DFT results

Compound; System; Theory; Remark; sum of the two in-plane components of the infrared intensity per cell [km/mol]
α-quartz SiO2(0001) with 9.7 geminal silanols per nm²; "band of the bend of OH bonded to Si (the lower in wavenumber of 2 such; 3 modes per cell), 1.4 nm² cell"; DFT (PBEsol); "not checked against measurements; rough, from few k-points"; 530